rock-salt MgS, calculated at 600 K by r²SCAN -> frequency below which heat is carried (50%) 137 cm-1, frequency below which heat is carried (90%) 250 cm-1
GaSiAsS in P3m1, at 600 K by r2SCAN+rVV10 -> median free path (heat carriers) 54 nm, median speed (heat carriers) 2.6 km/s, median lifetime (heat carriers) 18 ps
BiNi2FeO6 in R3, calculated at 300 K by r2SCAN+U -> lattice thermal conductivity (a) 9.8 W/(m K), lattice thermal conductivity (b) 9.8 W/(m K), lattice thermal conductivity (c) 10 W/(m K)
CuInZrSe2S in Cmcm, p-type conduction by r2SCAN + spin-orbit coupling (remark: The undoped crystal's own electrons and holes change the coefficient by 10 μV/K or more up to 10¹⁸ per cm³ at 600 K and up to 10¹⁹ at 900 K, and the second set's often at heavier doping and lower temperature too. Those values hang on the gap, and on giving electrons and holes the same relaxation time. r2SCAN usually makes a gap too narrow. HSE06 gives these bands a gap of 0.79 eV) -> Seebeck coefficient at 300 K (doping 1e+18 per cm³) 353 μV/K, Seebeck coefficient at 300 K (doping 1e+19 per cm³) 185 μV/K, Seebeck coefficient at 300 K (doping 1e+20 per cm³) 98 μV/K, Seebeck coefficient at 300 K (doping 1e+21 per cm³) 40 μV/K
CoGeTeO6 in P-31c by r2SCAN+U -> energy above hull 16 meV/atom, density 6.08 g/cm³, formation energy with spin-orbit coupling -1.454 eV/atom
GdCuS2 in P21/c by r2SCAN and HSE06 -> strongest infrared line 190 cm-1, strongest infrared line's intensity 406 km/mol, total infrared intensity 1495 km/mol, highest polar longitudinal frequency 326 cm-1
Ba3Sc2TeO9 in P63mc by r²SCAN -> rms displacement at 298 K (O, c) 0.099 Å, rms displacement at 298 K (O, perpendicular to c) 0.102 Å
Sc3Ir4Sn in R-3m by r²SCAN (remark: without LO-TO splitting) -> highest zone-center phonon frequency 295 cm-1